Computed values

YGaS3 (#40), interstitial hydrogen, at the defect's most favorable μ limit
functional: r2SCAN+rVV10 with HSE06 band edges
formation energy with Fermi level at valence band top (charge +1): -0.52 eV
formation energy with Fermi level at valence band top (charge -1): 3.56 eV